r2SCAN+rVV10 predicts that the tetragonal polymorph of ZrO₂ (P42/nmc) with tin replacing 3.12% of the host cations (relaxed lattice parameters and positions (zero stress), one Zr₃₁SnO₆₄ SQS, no configurational averaging) (remark: not checked against measurements) has an arithmetic mean of the Voigt and Reuss bulk moduli of 189 GPa and a G_VRH of 74 GPa. r2SCAN+rVV10 gives polar orthorhombic (Pca21) HfO₂ with Tm on 12.5% of the cation sites and compensating vacancies on 3.12% of the O sites (relaxed lattice parameters and positions (zero stress), one Hf₂₈Tm₄O₆₂ SQS, no configurational averaging) (remark: not checked against measurements) an arithmetic mean of the Voigt and Reuss bulk moduli of 215 GPa and a G_VRH of 95 GPa. LDA predicts that Zr-substituted polar orthorhombic HfO₂ (75% of cation sites) with plane-by-plane dopant filling of adjacent cation planes normal to the Pca2_1 c axis (relaxed lattice, Zr₂₄Hf₈O₆₄ simulation cell) (remark: not checked against measurements) has an arithmetic mean of the Voigt and Reuss bulk moduli of 229 GPa and a G_VRH of 113 GPa. LDA gives Ge-doped polar orthorhombic (Pca2_1) ZrO₂ with Ge on 3.12% of the cation sites and uncompensated vacancies on 1.56% of the O sites (relaxed lattice parameters and positions (zero stress), one Zr₃₁GeO₆₃ SQS, no configurational averaging) (remark: not checked against measurements) an arithmetic mean of the Voigt and Reuss bulk moduli of 209 GPa and a G_VRH of 103 GPa. HSE06 gives polar orthorhombic (Pca21) Hf0.5Zr0.5O2 with Co on 9.38% of the cation sites and compensating vacancies on 4.69% of the O sites (stress-free, one quasi-random Zr15Hf14Co3O61 cell) (remark: not checked against measurements) an arithmetic mean of the Voigt and Reuss bulk moduli of 192 GPa and a G_VRH of 84 GPa. r2SCAN+rVV10 gives t-ZrO₂:Zn (P42/nmc) with 3.12% Zn on the cation sublattice and 1.56% charge-compensating V_O on the O sublattice (relaxed lattice parameters and positions (zero stress), one Zr₃₁ZnO₆₃ SQS, no configurational averaging) (remark: not checked against measurements) an arithmetic mean of the Voigt and Reuss bulk moduli of 182 GPa and a G_VRH of 70 GPa. r2SCAN+rVV10 gives monoclinic P21/c Hf₀.₇₅Zr₀.₂₅O₂ with 6.25% cation-site La doping and 1.56% of O sites vacant for charge compensation (relaxed lattice parameters and positions (zero stress), one Hf₂₃Zr₇La₂O₆₃ SQS, no configurational averaging) (remark: not checked against measurements) an arithmetic mean of the Voigt and Reuss bulk moduli of 164 GPa and a G_VRH of 94 GPa. PBEsol gives polar orthorhombic (Pca21) HfO2 with Y on 12.5% of the cation sites and compensating vacancies on 3.12% of the O sites, with the dopants filling adjacent cation planes in turn, normal to the polar phase's a axis (stress-free, Hf28Y4O62 cell) (remark: not checked against measurements) an arithmetic mean of the Voigt and Reuss bulk moduli of 211 GPa and a G_VRH of 92 GPa. r2SCAN+rVV10 gives tetragonal (P42/nmc) ZrO2 with V on 12.5% of the cation sites and compensating vacancies on 3.12% of the cation sites (stress-free, one quasi-random Zr27V4O64 cell) (remark: not checked against measurements; the tetragonal cell is distorted, and is tetragonal only on average) an arithmetic mean of the Voigt and Reuss bulk moduli of 176 GPa and a G_VRH of 52 GPa. PBEsol predicts that polar o-ZrO₂ (Pca21) with 12.5% La on the cation sublattice, 3.12% compensating vacancies on the O sublattice and sequential dopant filling of neighboring cation planes normal to the a axis (relaxed lattice, Zr₂₈La₄O₆₂ simulation cell) (remark: not checked against measurements; a more distorted form of the stress-free polar phase is lower) has an arithmetic mean of the Voigt and Reuss bulk moduli of 165 GPa and a G_VRH of 70 GPa. LDA predicts that polar o-ZrO₂ co-doped on the cation sublattice with Sc (3.12%) and Nb (3.12%) (relaxed lattice parameters and positions (zero stress), one Zr₃₀ScNbO₆₄ SQS, no configurational averaging) (remark: not checked against measurements) has an arithmetic mean of the Voigt and Reuss bulk moduli of 223 GPa and a G_VRH of 109 GPa. LDA predicts that polar orthorhombic (Pca21) HfO₂ with Al on 6.25% of the cation sites and compensating vacancies on 1.56% of the O sites (relaxed lattice parameters and positions (zero stress), one Hf₃₀Al₂O₆₃ SQS, no configurational averaging) (remark: not checked against measurements) has an arithmetic mean of the Voigt and Reuss bulk moduli of 221 GPa and a G_VRH of 99 GPa. HSE06 gives Pca2₁ HfO₂ with 3.12% Si on the cation sites (relaxed lattice parameters and positions (zero stress), one Hf₃₁SiO₆₄ SQS, no configurational averaging) (remark: not checked against measurements) an arithmetic mean of the Voigt and Reuss bulk moduli of 194 GPa and a G_VRH of 104 GPa. PBEsol predicts that polar o-ZrO₂ co-doped with cation-site La (3.12%) and anion-site Cl (1.56%) (relaxed lattice parameters and positions (zero stress), one Zr₃₁LaO₆₃Cl SQS, no configurational averaging) (remark: not checked against measurements) has an arithmetic mean of the Voigt and Reuss bulk moduli of 195 GPa and a G_VRH of 97 GPa. r2SCAN gives polar HfO₂ (Pca2_1, No. 29) with 12.5% Al occupancy of the cation positions, the dopants grouped on adjoining sites and 3.12% of the O positions left empty to compensate (relaxed lattice, Hf₂₈Al₄O₆₂ simulation cell) (remark: not checked against measurements) an arithmetic mean of the Voigt and Reuss bulk moduli of 188 GPa and a G_VRH of 97 GPa. r2SCAN predicts that polar o-ZrO₂ co-doped on the cation sublattice with Ga (3.12%) and Nb (3.12%) (relaxed lattice parameters and positions (zero stress), one Zr₃₀GaNbO₆₄ SQS, no configurational averaging) (remark: not checked against measurements) has an arithmetic mean of the Voigt and Reuss bulk moduli of 192 GPa and a G_VRH of 101 GPa. PBEsol gives polar o-HfO₂ co-doped on the cation sublattice with Y (3.12%) and Nb (3.12%) (relaxed lattice parameters and positions (zero stress), one Hf₃₀YNbO₆₄ SQS, no configurational averaging) (remark: not checked against measurements) an arithmetic mean of the Voigt and Reuss bulk moduli of 216 GPa and a G_VRH of 111 GPa. r2SCAN+rVV10 predicts that monoclinic P21/c Hf₀.₅Zr₀.₅O₂ with 6.25% cation-site Cr doping and 1.56% of O sites vacant for charge compensation (relaxed lattice parameters and positions (zero stress), one Hf₁₅Zr₁₅Cr₂O₆₃ SQS, no configurational averaging) (remark: not checked against measurements) has an arithmetic mean of the Voigt and Reuss bulk moduli of 196 GPa and a G_VRH of 93 GPa. r2SCAN+rVV10 gives monoclinic ZrO₂, space group P21/c, with Ti substituted on 9.38% of the cation sublattice (relaxed lattice parameters and positions (zero stress), one Zr₂₉Ti₃O₆₄ SQS, no configurational averaging) (remark: not checked against measurements) an arithmetic mean of the Voigt and Reuss bulk moduli of 162 GPa and a G_VRH of 88 GPa. r2SCAN+rVV10 predicts that polar o-Hf₀.₅Zr₀.₅O₂ co-doped on the cation sublattice with Sc (3.12%) and Ta (3.12%) (relaxed lattice parameters and positions (zero stress), one Hf₁₅Zr₁₅ScTaO₆₄ SQS, no configurational averaging) (remark: not checked against measurements) has an arithmetic mean of the Voigt and Reuss bulk moduli of 218 GPa and a G_VRH of 115 GPa. PBEsol predicts that polar orthorhombic (Pca21) Hf0.5Zr0.5O2 with Sc on 18.8% of the cation sites and compensating vacancies on 4.69% of the O sites (stress-free, one quasi-random Hf13Zr13Sc6O61 cell) (remark: not checked against measurements; the polar phase is strongly distorted; a more distorted form of the stress-free polar phase is lower; uncertain, as one strain is very soft) has an arithmetic mean of the Voigt and Reuss bulk moduli of 202 GPa and a G_VRH of 82 GPa. r2SCAN+rVV10 predicts that polar orthorhombic (Pca21) ZrO2 with Ca on 6.25% of the cation sites and compensating vacancies on 3.12% of the O sites (stress-free, one quasi-random Zr30Ca2O62 cell) (remark: not checked against measurements; the polar phase is strongly distorted) has an arithmetic mean of the Voigt and Reuss bulk moduli of 208 GPa and a G_VRH of 87 GPa. r2SCAN+rVV10 predicts that tetragonal Hf₀.₅Zr₀.₅O₂:Y,Ta (P42/nmc, 12.5% Y and 12.5% Ta relative to all cations) (relaxed lattice parameters and positions (zero stress), one Hf₁₂Zr₁₂Y₄Ta₄O₆₄ SQS, no configurational averaging) (remark: not checked against measurements) has an arithmetic mean of the Voigt and Reuss bulk moduli of 199 GPa and a G_VRH of 66 GPa. HSE06 gives polar orthorhombic (Pca21) HfO2 with N on 1.56% of the anion sites and F on 1.56% of the anion sites (relaxed lattice, Hf₃₂O₆₂NF simulation cell) (remark: not checked against measurements) an arithmetic mean of the Voigt and Reuss bulk moduli of 222 GPa and a G_VRH of 118 GPa.